{"formula": "NbRuRhPd", "sg": "Pmmm", "xc": "r2SCAN meta-GGA", "avg. Bader vol. (Nb) [Å3]": 12.2, "avg. Bader vol. (Ru) [Å3]": 15.6, "avg. Bader vol. (Rh) [Å3]": 15.6, "avg. Bader vol. (Pd) [Å3]": 15.3}
{"formula": "SbS2", "sg": "C2/m, #12", "xc": "r²SCAN+rVV10 shifted to the HSE06 gap", "refractive index at 589 nm normal to the ab plane": 3.28, "refractive index n along [100] at λ = 589 nm": 4.20, "RI at 589 nm (along b)": 4.54}